Computed values

We ran RPBE on an adsorbed Au monomer on compressively strained Co(0001) (1.5%, biaxial) and found that its closest Co separation at the energetically most favourable adsorption site is 2.59 Å, its vertical distance above the outermost atom of the clean surface, at the minimum-energy site is 2.17 Å, its Bader charge in the ground-state adsorption site is -0.31 e, its abs(μ_spin) on the adatom (Hirshfeld, lowest site) is 0.11 μ_B and its ΔE_hcp-fcc is -0.023 eV.
We ran PBEsol on Co adatom on Co(1 ML)/Ru(0001), pseudomorphic (remark: the added element's arrangement is assumed) and found that its nearest-neighbour distance to Co at the saddle point for the most facile hop is 2.16 Å, its elevation above the unadsorbed surface's outermost atom at the activated state of the easiest hop is 1.44 Å, its Bader partial charge at the lowest-barrier hop's transition state is -0.01 e and its Hirshfeld spin moment (absolute value) of the diffusing adatom at the top of the lowest hopping barrier is 2.10 μ_B.